DFT results

According to r2SCAN+rVV10 with HSE06 band edges, a film of Hf(0001) (P63/mmc) on Dy2O3(110) (Ia-3) (remark: this method failed a lab check: a barrier's change between two metals on one substrate; 4f levels left out) has a ΦBn of 1.11 eV and a ΦBp of 4.38 eV.

According to r2SCAN+rVV10, the ScAlN2(010) (Pmc21) [wurtzite (10-10)]/HgF2(111) (Fm-3m) interface has a work of separation per unit area of 2.54 J/m², a shortest nearest-neighbor distance across the interface of 2.00 angstrom and an interface dipole Δ of -2.22 eV.

According to r2SCAN+rVV10, the TiN(100) (Fm-3m)/AlNbO4(001) (C2/m) interface (remark: this method failed a lab check: work of separation) has a work of separation per unit area of 1.28 J/m².

At the r2SCAN+rVV10 with HSE06 band edges level, NaYS2(0001) (R-3m) on top of BaAgP(0001) (P63/mmc) shows a hole barrier from NaYS2 into BaAgP of -2.83 eV and an electron barrier from BaAgP into NaYS2 of -0.382 eV.

At the r2SCAN+rVV10 level, Pmmn Ag3Sn(100) on Fd-3m ZnRh2O4(111) (remark: this method failed a lab check: work of separation) shows a work of separation per unit area of 2.15 J/m².

At the r2SCAN+rVV10 level, Fm-3m Pt(111) on P63/mmc BN(0001) (remark: this method failed a lab check: work of separation) shows a work of separation per unit area of 0.588 J/m².

According to r²SCAN, MnW/a-SiO2 (remark: a learned potential made the glass) has an effective gate work function φm,eff of 4.20 eV, a vacuum WF of the gate electrode with the dielectric removed of 4.21 eV and a work per unit area to separate the interface without relaxation of 2.10 J/m².

According to r2SCAN+rVV10 with HSE06 band edges, CuGaO2(01-12) (R-3m) on top of BaSnO3(100) (Pm-3m) has a hole barrier from CuGaO2 into BaSnO3 of 1.88 eV and an electron barrier from BaSnO3 into CuGaO2 of 1.73 eV.